First-principles data

thermal (plasma-free) ALD of Mo on Mo(321), MoO<sub>2</sub>I<sub>2</sub> + NH<sub>3</sub> chemistry (doses: 10 Pa for 2 s then 100 Pa for 10 s, with 5 s purges) was studied in a mean-field microkinetic model on rev-vdW-DF2 (worse than guessing on published processes) (remark: this model missed its lab check; every site acts as a step edge in the model; saturation is unsure, as dense layers rebuild the surface; no growth of Mo, with solid MoN favoured; that may be false, as this functional puts deposition too far uphill; not yet steady), where its net Mo gain per ALD cycle at a substrate temperature of 200 °C equals 0.023 atoms/nm².